Simulation summary

With r2SCAN, we obtain for Gd2WO6 (Ccce, No. 68) a largest atomic magnetic moment of 6.85 μ_B, a μ_0M_s of 0.00 T and an energy by which FM order is favored over the best competing order of -4 meV per magnetic atom.
Calculations on Li3MnFe4O8 (P-42m) with r2SCAN yield a largest atomic magnetic moment of 3.95 μ_B, a μ_0M_s of 0.04 T, a spin polarization ratio at the Fermi energy (absolute value) of 18 % and an energy by which FM order is favored over the best competing order of -92 meV per magnetic atom.
Calculations on Ca2RuTcO6 (P21/c, No. 14) with r2SCAN yield a largest atomic magnetic moment of 1.49 μ_B, a μ_0M_s of 0.00 T, a spin polarization ratio at the Fermi energy (absolute value) of 0.0 % and an energy by which FM order is favored over the best competing order of -89 meV per magnetic atom.
With r2SCAN, we obtain for Gd2Au2Sn (P4/mbm, No. 127) a largest atomic magnetic moment of 7.08 μ_B, a μ_0M_s of 0.00 T, a spin polarization ratio at the Fermi energy (absolute value) of 0.0 % and an energy by which FM order is favored over the best competing order of -3 meV per magnetic atom.
Calculations on RhIrO4 (P21/c) with r2SCAN yield a largest atomic magnetic moment of 0.05 μ_B, a μ_0M_s of 0.03 T and a spin polarization ratio at the Fermi energy (absolute value) of 1 %.
With r2SCAN+U+rVV10, we obtain for CoB2O3F2 (Cm, No. 8) a largest atomic magnetic moment of 2.58 μ_B, a μ_0M_s of 0.00 T and an energy by which FM order is favored over the best competing order of -1 meV per magnetic atom.
Calculations on Tl2CoF5 (P4/mmm, No. 123) with r2SCAN+U yield a largest atomic magnetic moment of 3.11 μ_B, a μ_0M_s of 0.00 T and an energy by which FM order is favored over the best competing order of -64 meV per magnetic atom.
With r2SCAN+U, we obtain for Ni7O8 (C2/m, No. 12) a largest atomic magnetic moment of 1.67 μ_B, a μ_0M_s of 0.33 T, a spin polarization ratio at the Fermi energy (absolute value) of 100 % and an energy by which FM order is favored over the best competing order of -53 meV per magnetic atom.
Calculations on Pb2CoTaO6 (Imm2, No. 44) with r2SCAN+U yield a largest atomic magnetic moment of 3.00 μ_B, a μ_0M_s of 0.00 T and an energy by which FM order is favored over the best competing order of -24 meV per magnetic atom.
With r2SCAN, we obtain for HfFe6Be6 (Immm, No. 71) a largest atomic magnetic moment of 2.58 μ_B, a μ_0M_s of 1.15 T, a spin polarization ratio at the Fermi energy (absolute value) of 13 % and an energy by which FM order is favored over the best competing order of 51 meV per magnetic atom.
Calculations on Ti2CrAl5 (I4/mmm, No. 139) with PBE yield a largest atomic magnetic moment of 2.08 μ_B, a μ_0M_s of 0.19 T, a spin polarization ratio at the Fermi energy (absolute value) of 12 % and an energy by which FM order is favored over the best competing order of 25 meV per magnetic atom.
With r2SCAN+rVV10, we obtain for Ni2Te3O8 (C2/c) a largest atomic magnetic moment of 1.63 μ_B, a μ_0M_s of 0.00 T and an energy by which FM order is favored over the best competing order of -8 meV per magnetic atom.